formula	symmetry	theory	result
BaSrSb2	P-62m	r²SCAN+rVV10	effective mass of conduction electrons within the a–b plane 6.6 mₑ; electron m* (∥ c) 0.084 mₑ
β-sodium titanium(III) diphosphate	-	r²SCAN+U	electron effective mass in a direction tilted 9 degrees from the a axis 13 mₑ; effective mass of electrons along the crystallographic b axis 13 mₑ; electron effective mass me* at 9° from the (001) normal 21 mₑ
zinc iron oxide (ZnFe2O4)	No. 160	r²SCAN+U	effective mass of conduction electrons within the a–b plane 2.1 mₑ; electron m* (∥ c) 5.9 mₑ
Na2Co2TeO6	C2/m	r²SCAN+U	effective mass of electrons along the crystallographic b axis 0.45 mₑ; electron effective mass in a direction tilted 2 degrees from the a axis 0.48 mₑ; electron effective mass me* at 2° from the (001) normal 0.73 mₑ
AgSbS3	No. 148	r²SCAN+rVV10	effective mass of conduction electrons within the a–b plane 0.13 mₑ; electron m* (∥ c) 0.28 mₑ
K4NdEr3Se8	No. 166	r²SCAN+rVV10	effective mass of conduction electrons within the a–b plane 0.50 mₑ; electron m* (∥ c) 0.78 mₑ
SrV2O4	Pmmn	r²SCAN+U	electron effective mass along the a axis 6.0 mₑ; electron m* (∥ c) 6.7 mₑ; effective mass of electrons along the crystallographic b axis 32 mₑ
Cs2K3PuO6	No. 12	r²SCAN	electron effective mass along a direction 3° from [10−1] 15 mₑ; electron effective mass along a direction 9° from [101] 28 mₑ; effective mass of electrons along the crystallographic b axis 38 mₑ